Simulation summary

1. slab model of the tetragonal Hf<sub>0.5</sub>Zr<sub>0.5</sub>O<sub>2</sub> (101) surface (P42/nmc, free-standing, 5 cation layers), hkl for a, b, c = 3.6, 3.6, 5.2 Å, Hf and Zr on alternating planes, 1 units of 3 O exchanged for 2 N on each face, per 45 Å² cell: r²SCAN+rVV10 (remark: not checked against measurements; it may have no barrier to the lower form; only metastable) absolute out-of-plane polar displacement of the cations with respect to the anions at mid-film 0.001 Å